Computed values

TiCl$_4$* on TiSi$_2$(131) (C54 phase, Si/Ti termination, cell with a < b < c) by rev-vdW-DF2 (remark: this method missed its lab check) => adsorption energy (negative if bound) -3.29 eV, formation energy (against Ti(s), HCl(g) and H2(g)) -8.09 eV
pristine Cu(111), trimethoxy(phenyl)silane adsorbed, 1.48 nm² of surface per supercell by transition-state theory on rev-vdW-DF2//r2SCAN+rVV10 (remark: this method missed its lab check on desorption) => Arrhenius activation energy of molecular desorption (250 °C) 0.81 eV, log10 of the rate constant of molecular desorption in s⁻¹ (150 °C) 9.7, log10 of the rate constant of molecular desorption in s⁻¹ (250 °C) 11.5, log10 of the rate constant of molecular desorption in s⁻¹ (350 °C) 12.8
bare Ru(0001) surface, F atom (bonded to Si; one of 2 alike) of intact adsorbed SiF2, areal coverage of 0.99 per square nanometer by RPBE ΔSCF on r2SCAN+rVV10 geometries (remark: not checked against measurements) => core-level F 1s binding-energy shift (relative to F bonded to Si in gaseous SiF2, after adding the adsorbate-free surface's work function) -3.08 eV
dissociative electron capture by gaseous IrCl(NH2) to give Ir(NH2)⁻ and atomic chlorine by ωB97M-V//ωB97X-D3(BJ) (remark: not checked against measurements; a ground state's spin is unsure) => thermochemical threshold energy at 0 K 2.98 eV
4H-SiC in P63mc, P on C's site next to interstitial H, 4H polytype, charge +1, spin 1/2, on the hexagonal site of C, about Cs symmetry, nucleus: Si with 3 C at 1.85 to 1.86 Å and 1 P at 2.18 Å, 3.88 Å from the atom with the most spin by PBEsol on HSE06 geometries (remark: this charge is never the stable one; the isotropic part lacks core polarization) => isotropic ²⁹Si hyperfine coupling a -71.0 MHz, axial ²⁹Si hyperfine coupling b (A∥ = a + 2b) -15.8 MHz
Si$_{0.5}$Ge$_{0.5}$(100)-(2×1) with one H per dimer atom, etch step (*Ge)2SiF2 + HF(g) → (*Ge)SiF3 + *GeH (HF breaking the Si-Ge back bond; once the site has reacted with 1 HF), four-coordinate silicon site, initial bond distances 1.60 and 1.60 Å to fluorine, 2.37 and 2.37 Å to germanium, 1.22 nm² cell by RPBE//r2SCAN+rVV10 (remark: r2SCAN+rVV10 missed its lab check on barriers; a lower path may exist; one random arrangement of the alloy) => activation barrier (from the adsorbed state) 1.45 eV, transition-state energy (relative to the separated reactants) 1.47 eV, reverse barrier 2.11 eV
amorphous WO$_3$ surface bearing 4.1 OH groups per square nanometer, a model of the native oxide on W metal, reaction [C4H12NSi]H* + HfCl4 → [C4H12NSi]HfCl3* + HCl at a full inhibitor layer of bis(dimethylamino)dimethylsilane (bound by SiMe2(NMe2)2 + 2 H* → SiC4H13N* + C2H7N; 2.0 per nm²), 1.46 nm² of surface per supercell by r2SCAN+rVV10 (remark: not checked against measurements; from a constrained structure, not a true saddle; one patch of a glass that a learned potential made; other bonds change too; the products lie above the transition state; the reference layer relaxed to a lower form) => transition-state energy (relative to the separated reactants) -0.23 eV
a free-standing (-201) film of 6 cation layers cut from β (C2/m) Ga2O3, indexed on a 12.2 × 3.0 × 5.8 Å cell, 2×1 cell, with 1 NH3 taken up on each face per 45 Å² cell by r2SCAN+rVV10 (remark: not checked against measurements; sensitive to the arrangement of H; the k-mesh can miss a band edge) => ionisation energy (face with the higher vacuum level) 5.31 eV, ionisation energy (face with the lower vacuum level) 5.27 eV, electron affinity (face with the higher vacuum level) 2.27 eV, electron affinity (face with the lower vacuum level) 2.23 eV, calculated band gap (counting any surface states) 3.0 eV
methylated a-SiO$_2$ slab modeling SiOCH, bearing 2.8 Si-CH$_3$ groups and 1.4 OH groups per nm², methanethiol adsorbed, A = 1.45 nm², P = 10 Pa by transition-state theory on r2SCAN+rVV10 (remark: not checked against measurements; one patch of a glass that a learned potential made; the slab may have a lower form) => log10 of the equilibrium fractional coverage by the intact molecule, ignoring reactions (250 °C) -6.8
the gas-phase dissociative electron attachment e⁻ + PbS2 → PbS⁻ + S by PBE0-D3(BJ)//ωB97X-D3(BJ) (remark: not checked against measurements) => thermochemical threshold energy at 0 K 0.73 eV
(110) surface of GaAs with one OH group bound to each outermost gallium atom and one hydrogen atom to each outermost arsenic atom, Si atom (in C3H9Si; bonded to 3 C, and to O of the surface) of the adsorbed product of the step O-H* + SiMe3(NMe2) → O-SiMe3* + HNMe2, areal coverage of 0.74 per square nanometer by PBEsol ΔSCF on r2SCAN+rVV10 geometries (remark: not checked against measurements; the surface is metastable, as it has a lower form; the product may have lower forms) => core-level Si 2p3/2 binding-energy shift (relative to Si bonded to N and 3 C in gaseous SiMe3(NMe2)) -0.81 eV
trimethylsilyl chloride on clean W(110), non-dissociative adsorption, θ = 0.88 nm⁻² by vdW-DF2 (remark: the same calculation in r2SCAN+rVV10 missed its lab check; at best metastable, as a reacted form is lower in r2SCAN+rVV10) => adsorption energy (negative if bound) -0.44 eV
gaseous In(NEtMe)3⁻, doublet, anion of: tris(ethylmethylamido)indium by ωB97X-D3(BJ) => shortest In-N distance (center to ligand) 2.126 Å, longest In-N distance (center to ligand) 2.143 Å, smallest N-In-N angle 104 degrees, largest N-In-N angle 108 degrees
H at the Cu(111)/β-Si$_3$N$_4$(0001) coincidence interface, one impurity atom per 0.50 nm², near-coincidence match of 9:1 surface cells, in-plane rotation 0°, misfit accommodated by straining Si$_3$N$_4$ -0.3% and -0.3% by RPBE (remark: the same calculation in r2SCAN missed its lab check; an idealized interface, with no sites tried inside the Si3N4; the fracture surfaces are metastable; the conductor would break within itself first) => Rice-Wang change in the work of separation per solute atom (negative if embrittling) (solute on the Cu fracture surface) -0.28 eV
reaction MoBr$_4$(g) + 4 SiH$_4$(g) → MoSi$_2$(s) + 2 SiBr$_2$(g) + 8 H$_2$(g) by r2SCAN+rVV10//rev-vdW-DF2 (remark: this method missed its lab check, putting depositions too far uphill) => electronic reaction energy -0.50 eV, reaction free energy with each gas at 1 bar (200 °C) -3.43 eV, reaction free energy with each gas at 1 bar (300 °C) -3.98 eV, reaction free energy with each gas at 1 bar (400 °C) -4.54 eV
near-interface Si DB (three Si back bonds) with extra F in HfO$_2$/Si(001), 0.7 Å into the silicon from its lower (001) interface with HfO$_2$ (interface 2) by r²SCAN (remark: one site in one model; the site was built around H, so may be tight; a lower structure may be missing; the passivant also bonds to other atoms; not checked against measurements) => binding energy (positive if bound) relative to a free F atom (charge 0 before and after) 6.16 eV, binding energy (positive if bound) relative to a free F atom (Fermi level at the VBM of Si) 6.02 eV, binding energy (positive if bound) relative to a free F atom (Fermi level at mid-gap of Si) 5.64 eV, binding energy (positive if bound) relative to a free F atom (Fermi level at the CBM of Si) 5.26 eV
gas-phase reaction SeCl(OiPr) → SeCl + OiPr by a collision-limit estimate on ωB97M(2)//PBE0-D3(BJ) (remark: not checked against measurements) => log10 of an upper bound on the high-pressure rate constant in s⁻¹ (200 °C) -8.8, log10 of an upper bound on the high-pressure rate constant in s⁻¹ (300 °C) -4.0, log10 of an upper bound on the high-pressure rate constant in s⁻¹ (400 °C) -0.7
amorphous In-Ga mixed oxide with a molar In-to-Ga ratio of 3:1, O atom (neighbours Ga at 1.91 Å (which has 4 O), In at 2.18 Å (5 O), In at 2.29 Å (6 O), In at 2.36 Å (6 O); 3.76 Å from the defect) at an O vacancy (charge +2; the missing O was bonded to 2 In and 2 Ga; nearest metals In at 2.2 Å, Ga at 2.4 Å, In at 2.5 Å, Ga at 2.6 Å and Ga at 3.4 Å), 1 eV broadening, energies calibrated against the measured ZnO peak by r2SCAN with half a core hole (remark: not checked against measurements; a learned potential made the glass; includes a lasting rearrangement of the glass) => peak cross-section of the O K-edge absorption (1st of 3 peaks) 1.45 Mb, peak cross-section of the O K-edge absorption (2nd of 3 peaks) 1.06 Mb, peak cross-section of the O K-edge absorption (3rd of 3 peaks) 0.67 Mb
ZnInGaO4 in R3m, Fe on Zn's site, ordered model, charge +2, 4 unpaired electrons, no free-carrier scattering, averaged over directions by r2SCAN + T-matrix and Boltzmann transport (remark: this method missed its lab check on dopants that give free carriers; the defect's scattering is probably a little low; leaves out scattering by the defect's spin or reorientation; the real, disordered material conducts heat much less well) => threshold defect concentration (lowering the lattice thermal conductivity at 300 K by 10%) 5.3e+19 cm⁻³
zirconium–lutetium neutral-atom pair in isolation, lowest-energy spin-unrestricted solution found by scalar-relativistic r2SCAN => net number of unpaired spins (1.4 Å apart) 3, net number of unpaired spins (1.5 Å apart) 3, net number of unpaired spins (1.6 Å apart) 3, net number of unpaired spins (1.8 Å apart) 1, net number of unpaired spins (2 Å apart) 1, net number of unpaired spins (2.2 Å apart) 3
gaseous Zr(OMe)4(OH2), name: aquatetramethoxozirconium by ωB97M-V//ωB97X-D3(BJ) => O 2p share of the orbital emptied by vertical ionization 78 %, H 1s share of the orbital emptied by vertical ionization 14 %, C 2p share of the orbital emptied by vertical ionization 6 %, root-mean-square radius of the orbital emptied by vertical ionization 2.3 Å
anatase-type TiO$_2$ with Ti-site co-doping by 2 Sc and 2 Sb per 8 formula units, relaxed to zero stress, lowest-energy configuration sampled, SG P2221 by PBEsol (remark: not checked against measurements) => lowest zone-center optical phonon (24-atom cell, no LO-TO splitting) 60 cm-1, highest zone-center optical phonon (24-atom cell, no LO-TO splitting) 799 cm-1
GaN(0001), with three F for every four top Ga atoms, top Ga atom (originally bonded to 3 N and 3 F) carrying 2 CH3 (the surface has 2 F fewer), periodic surface cell, 1.40 nm² in area by r2SCAN+rVV10 (remark: a state may be metastable; the polar slab has an unscreened field) => Bader charge of the Ga atom 1.55 e, total Bader charge of the ligands -0.63 e, outward displacement of the Ga atom 2.85 Å, length of the Ga atom's shortest bond to the surface 1.97 Å, number of the Ga atom's remaining bonds to the surface 2
hydroxylated monoclinic ZrO2(-111), with 2.3 terminal OH, 2.3 bridging OH and 2.3 H2O per nm², surface O atom (bonded to H and Zr; accepting 2 H bonds from O; 0.3 Å below the surface's top heavy atom; one of 3 alike) by r2SCAN ΔSCF on r2SCAN+rVV10 geometries (remark: its lab check passed, but had no case like this) => core-level O 1s binding energy (from the vacuum level, calibrated to one measured line) 535.85 eV, core-level O 1s binding-energy shift (relative to the substrate's own line) 1.34 eV, initial-state part of the O 1s shift (relative to the substrate's own line) 0.08 eV, final-state (screening) part of the O 1s shift (relative to the substrate's own line) 1.26 eV